1. WNbS3Se in C2/m, No. 12, (100) plane strained biaxially by +1.5%, remaining dimensions unchanged: PBE+D3(BJ) energy relative to the unstrained cell 5.593 meV/atom, mean in-plane stress, positive in tension 3.417 GPa
2. SnGe3Se4 in Pm, -1.5% uniaxial strain along [010]: rev-vdW-DF2 energy relative to the unstrained cell 0.923 meV/atom, uniaxial stress, positive in tension -0.756 GPa
3. MgS in F-43m, +0.75% uniaxial strain along [111]: PBE+D3(BJ) energy relative to the unstrained cell 0.292 meV/atom, uniaxial stress, positive in tension 0.570 GPa
4. W2S3Se in P3m1, -2.4% biaxial strain in the (0001) plane: GFN1-xTB (tight binding) energy relative to the unstrained cell 15.21 meV/atom, mean in-plane stress, positive in tension -6.081 GPa